Simulation summary

* intermetallic AlCo2Ni (P4/mmm): PBEsol minimum optical phonon frequency ω_min at the Γ point (imaginary modes negative) 187.8 cm^-1
* intermetallic BaAlZn2Ga2 (P-3m1): HSE06 minimum optical phonon frequency ω_min at the Γ point (imaginary modes negative) 23.57 cm^-1
* B7P2As3Sb2 (R3m), +3.6% biaxial strain in the (11-20) plane, other dimensions held: PBEsol minimum optical phonon frequency ω_min at the Γ point (imaginary modes negative) 61.91 cm^-1
* γ-TiCu, +3% biaxial strain in the (110) plane: PBEsol minimum optical phonon frequency ω_min at the Γ point (imaginary modes negative) 153.8 cm^-1